Simulation summary

r2SCAN+rVV10 run on trigonal Te6 Ti2 Zr1 [#162] finished: layer exfoliation energy = 22.0 meV/Å², E_exf = 95 meV per atom, Fermi-level DOS of the isolated layer = 0.41 per eV per atom, single-layer work function Φ = 4.98 eV, layer thickness z_max − z_min from atomic coordinates = 3.46 Å